First-principles data

isolated slab with 8 metal-atom layers built from bulk P21/c Hf0.5Zr0.5O2 in the (110) orientation, 38 Å² in-plane cell with alternate Hf and Zr layers, 1 O removed and 1 NH substituted at each of the two surfaces; HSE06 on r2SCAN+rVV10 geometries (remark: this method missed its lab check; sensitive to the arrangement of H; the k-mesh can miss a band edge); E_vac − E_VBM(bulk) on the side with the higher vacuum level 6.53 eV; ionization energy from the bulk VBM at the surface with the lower vacuum level 6.49 eV
Lu-doped wurtzite Al0.75Sc0.25N with Lu on 12.5% of cation sites, zero stress, one Al30Sc12Lu6N48 SQS supercell, coherent switching path through the planar layered-hexagonal structure; r2SCAN+rVV10; mean anion–cation relative displacement 1.016 angstrom; path-averaged Z* per anion -3.04 e
CuInP2S6-type monolayer of CuInP2Se6 at the transition state of uniform reversal with its dipole like the polar form's, the polar form is taken with its dipole pointing up, in an applied vertical field D/ε0, positive upward, atoms held fixed; DFT-PBEsol (remark: not checked against measurements); energy relative to its polar form at -2 V/nm 53.32 meV per 10-atom cell; energy relative to its polar form at -1 V/nm 57.99 meV per 10-atom cell; energy relative to its polar form at -0.4 V/nm 60.86 meV per 10-atom cell; energy relative to its polar form at 0 V/nm 62.80 meV per 10-atom cell; energy relative to its polar form at 0.4 V/nm 64.76 meV per 10-atom cell; energy relative to its polar form at 1 V/nm 67.75 meV per 10-atom cell
hcp Ru asymmetric GB, 80°, (-8 5 3 1)/(1 3 -4 -11); DFT-r2SCAN; largest void radius, taken to atomic centers with no atomic radius subtracted 2.05 angstrom